DFT results

Formula & Case & Theory & Remark & Initial-state Ga 1s binding-energy shift (relative to its element's mean in the defect-free film) [eV] & Initial-state Ga 1s binding-energy shift (relative to the same atom without the defect) [eV] \\
\hline
amorphous Ga2O3 & Ga atom (bonded to 4 O; to 5 O without the defect; 2.21 Å from the defect) at an O vacancy holding one H (charge -1; as H on metal; the missing O was bonded to 3 Ga; nearest metals Ga at 1.9 Å, Ga at 2.0 Å, Ga at 2.2 Å, Ga at 3.0 Å and Ga at 3.2 Å) & r2SCAN & not checked against measurements; a learned potential made the glass; metals trap two of the electrons; without the cell's charged background, about 0.2 eV higher per unit of positive charge; with the core hole its sign may differ & -0.06 & 0.58 \\
indium gallium oxide (amorphous, 1 In per 5 Ga) & Ga atom (neighbours O at 1.86, 1.86 and 1.87 Å; H at 1.55 Å; nearest metal Ga at 3.23 Å; 1.55 Å from the defect) at an O vacancy holding one H (charge +1; as H on metal; the missing O was bonded to 1 In and 2 Ga; nearest metals Ga at 1.7 Å, In at 2.2 Å, Ga at 2.8 Å, Ga at 3.0 Å and Ga at 3.3 Å) & r2SCAN & not checked against measurements; a learned potential made the glass; includes a lasting rearrangement of the glass; without the cell's charged background, about 0.2 eV higher per unit of positive charge; with the core hole its sign may differ & -0.35 & -0.12 \\
amorphous In-Ga-Zn oxide (In:Ga:Zn = 1:4:1) & Ga atom (bonded to 5 O; to 4 O without the defect; 3.66 Å from the defect) at an O vacancy holding one H (charge -1; as H on metal; the missing O was bonded to 1 In, 1 Ga and 1 Zn; nearest metals Ga at 1.7 Å, In at 2.0 Å, Zn at 2.2 Å, Ga at 3.2 Å and Ga at 3.7 Å) & r2SCAN & not checked against measurements; a learned potential made the glass; metals trap two of the electrons, and in HSE06 such forms are almost never as stable as charge +1; without the cell's charged background, about 0.2 eV higher per unit of positive charge; with the core hole its sign may differ & 0.19 & -0.05 \\
amorphous Ga-Zn oxide (Ga:Zn = 5:1) & Ga atom (bonded to 5 O; 3.85 Å from the defect) at interstitial H (charge +1; as a hydroxyl; nearest metals Ga at 2.3 Å, Ga at 2.4 Å, Ga at 2.7 Å, Ga at 2.9 Å and Ga at 3.1 Å) & r2SCAN & not checked against measurements; a learned potential made the glass; without the cell's charged background, about 0.2 eV higher per unit of positive charge; with the core hole its sign may differ & -0.04 & -0.04 \\
gallium zinc oxide (amorphous, 1 Ga per 5 Zn) & Ga atom (bonded to 4 O; 3.24 Å from the defect) at an O vacancy (charge +2; the missing O was bonded to 4 Zn; nearest metals Zn at 2.1 Å, Zn at 2.4 Å, Zn at 2.6 Å, Zn at 3.0 Å and Ga at 3.2 Å) & r2SCAN & not checked against measurements; a learned potential made the glass; includes a lasting rearrangement of the glass; without the cell's charged background, about 0.2 eV higher per unit of positive charge; with the core hole its sign may differ & 0.31 & 0.47 \\
amorphous In-Ga-Zn oxide (In:Ga:Zn = 1:3:6) & Ga atom (bonded to 4 O; 3.92 Å from the defect) at interstitial H (charge +1; as a hydroxyl; nearest metals Zn at 2.3 Å, Zn at 2.4 Å, Zn at 2.5 Å, Zn at 2.6 Å and In at 2.8 Å) & r2SCAN & not checked against measurements; a learned potential made the glass; includes a lasting rearrangement of the glass; without the cell's charged background, about 0.2 eV higher per unit of positive charge; with the core hole its sign may differ & -0.09 & -0.19 \\
gallium zinc oxide (amorphous, 1 Ga per 2 Zn) & Ga atom (bonded to 4 O; 2.46 Å from the defect) at interstitial H (charge -1; as a hydroxyl; nearest metals Ga at 2.5 Å, Zn at 2.6 Å, Zn at 2.7 Å, Zn at 2.8 Å and Ga at 2.8 Å) & r2SCAN & not checked against measurements; a learned potential made the glass; metals trap two of the electrons, and in HSE06 such forms are almost never as stable as charge +1; without the cell's charged background, about 0.2 eV higher per unit of positive charge; with the core hole its sign may differ & 0.18 & 0.50 \\
indium gallium oxide (amorphous, 1 In per 2 Ga) & Ga atom (bonded to 5 O; 3.50 Å from the defect) at interstitial H (charge -1; as H on metal; nearest metals Ga at 1.8 Å, In at 2.1 Å, In at 2.4 Å, In at 3.3 Å and Ga at 3.5 Å) & r2SCAN & not checked against measurements; a learned potential made the glass; usually not the lowest form at this charge; includes a lasting rearrangement of the glass; without the cell's charged background, about 0.2 eV higher per unit of positive charge; with the core hole its sign may differ & -0.53 & -0.08 \\